Computed values

According to DFT (PBEsol), fluorine diffusing along a symmetric Σ3 (111)[1$\bar{1}$0] tilt boundary in FCC aluminum (remark: the same calculation in r2SCAN missed its lab check) has a segregation energy, E$_{seg}$, with respect to the most stable bulk site in Al (negative for attraction) of -0.06 eV.